Simulation summary

Ba2CoPtN [P4/mmm]; DFT-r2SCAN; maximum spin moment within an atomic sphere 1.40 μ_B
hexagonal La₆FeGa₂ [P6̄2m, hexagonal]; DFT-r2SCAN; maximum spin moment within an atomic sphere 2.66 μ_B
PbFeO(BO3) [Pnma]; r²SCAN+U; maximum spin moment within an atomic sphere 3.95 μ_B; splitting between spin-up and spin-down bands averaged over the top 1 eV of filled states 0.025 eV; average spin splitting in the lowest 1 eV of unoccupied states 0.006 eV; energy of the lowest competing magnetic order relative to the lowest altermagnetic order 8.2 meV per magnetic atom
monoclinic Tl₂MoBr₄Cl₂ [C2/m, monoclinic]; r²SCAN+U+rVV10; maximum spin moment within an atomic sphere 1.46 μ_B
orthorhombic Ce₂Co₃Si₅ [Ibam, orthorhombic]; DFT-r2SCAN; maximum spin moment within an atomic sphere 0.79 μ_B
monoclinic MnPd₃Sn [C2/c, monoclinic]; DFT-r2SCAN; maximum spin moment within an atomic sphere 4.16 μ_B
Mn3(PO4)2 [P-1]; r²SCAN+U; maximum spin moment within an atomic sphere 4.21 μ_B
monoclinic LiV₂O₂(BO₃) [P2₁/c, monoclinic]; r²SCAN+U; maximum spin moment within an atomic sphere 1.50 μ_B; energy of the lowest competing magnetic order relative to the lowest altermagnetic order -7.1 meV per magnetic atom
monoclinic Ni(H₂PO₄)₂·2H₂O [P2₁/c, monoclinic]; r²SCAN+U+rVV10; maximum spin moment within an atomic sphere 1.75 μ_B; splitting between spin-up and spin-down bands averaged over the top 1 eV of filled states 0.030 eV; average spin splitting in the lowest 1 eV of unoccupied states 0.001 eV; energy of the lowest competing magnetic order relative to the lowest altermagnetic order -0.2 meV per magnetic atom
orthorhombic VCoP [Pnma, orthorhombic]; DFT-r2SCAN; maximum spin moment within an atomic sphere 1.23 μ_B; energy of the lowest competing magnetic order relative to the lowest altermagnetic order -23 meV per magnetic atom
hexagonal Sc₃FeAl₃Sn₂ [P6̄2m, hexagonal]; DFT-r2SCAN; maximum spin moment within an atomic sphere 1.52 μ_B
tetragonal LiMgCoF₆ [P4₂nm, tetragonal]; r²SCAN+U; maximum spin moment within an atomic sphere 3.16 μ_B; energy of the lowest competing magnetic order relative to the lowest altermagnetic order -1.5 meV per magnetic atom